Computed values

## tetragonal Br₄I₂Li₂Te (I4/m, No. 87)
r²SCAN results
conduction-band effective mass: 0.51 m₀

## ScSeCl (Pmmn)
LDA results
conduction-band effective mass: 1.13 m₀

## Ga5AlPAs5 (P3m1)
HLE17 results
conduction-band effective mass: 0.07 m₀

## orthorhombic Be₃CdSeTe₃ (Amm2, No. 38)
HSE03 results
conduction-band effective mass: 0.22 m₀

## orthorhombic AsBa₄Br₅ (Immm, No. 71)
GGA-PBEsol results
conduction-band effective mass: 0.47 m₀

## monoclinic La₂O₆SnTi (P2₁/c, No. 14)
GGA-PBEsol results
conduction-band effective mass: 0.69 m₀

## tetragonal AgGeInO₄ (I4̄, No. 82)
TASK results
conduction-band effective mass: 0.35 m₀

## SrPbLaTaO6 (Cm)
r²SCAN results
conduction-band effective mass: 0.92 m₀